gas-phase InF₃ + GeH₄ ligand-exchange product complex before dissociation into InHF₂ and GeH₃F, S = 0
functional: ωB97X-D3(BJ)
Ge-F distance (bond that the reaction forms): 1.82 Å
Ge-F Mayer bond order (bond that the reaction forms): 0.68